Computed values

NiTiMoO$_6$ (nickel titanium molybdenum oxide) in P2$_1$/c, monoclinic | r2SCAN+U | mean atomic volume: 10.6 Å³ per atom
SbS$_2$F$_6$ in P2$_1$/c, monoclinic | r2SCAN+rVV10 | mean atomic volume: 15.6 Å³ per atom
Mo$_3$SnSiN$_5$ in P$\bar{1}$, triclinic | r2SCAN+rVV10 | mean atomic volume: 12.3 Å³ per atom
YGeO$_3$ in Cc, monoclinic | r2SCAN meta-GGA | mean atomic volume: 14.1 Å³ per atom